DFT results

CF4 adsorbed on α-cristobalite SiO2(101) with 4.9 single silanols per nm² (coverage 0.61 per nm², intact) was studied in rev-vdW-DF2//r2SCAN+rVV10 (remark: the same calculation in r2SCAN+rVV10 missed its lab check), where its Ead (negative values indicate attraction to the surface) equals -0.17 eV.
EtSH adsorbed on bare Si(100), with buckled dimers (p(2×2)) (molecular adsorbate, areal density 0.85 nm⁻²) was studied in ωB97M-V//r2SCAN+rVV10 (remark: the same calculation in r2SCAN+rVV10 missed its lab check; at best metastable, as a reacted form is lower in r2SCAN+rVV10), where its Ead (negative values indicate attraction to the surface) equals -1.42 eV.
BuNH2 adsorbed on amorphous Al2O3 with 7.2 OH per nm² (coverage 0.90 per nm², intact) was studied in HSE06-D3//r2SCAN+rVV10 (remark: not checked against measurements; one small patch, and a learned potential made the glass; the surface is metastable, as it has a lower form), where its Ead (negative values indicate attraction to the surface) equals -1.69 eV.
HfCp(NMe2)3 adsorbed on chlorinated monoclinic HfO2(-111), with 2.3 terminal Cl and 6.9 bridging Cl per nm² (coverage 0.76 per nm², intact) was studied in HSE06-D3//r2SCAN+rVV10 (remark: not checked against measurements), where its Ead (negative values indicate attraction to the surface) equals -0.92 eV.